Computed values

Within r²SCAN, Ba2Cu4Zn5 (C2/m, no. 12) is found to have an enthalpy of formation of -0.09 eV atom⁻¹.

Y6SbP2Se3 (C2/m, no. 12) was studied in r²SCAN, where its enthalpy of formation equals -1.92 eV atom⁻¹.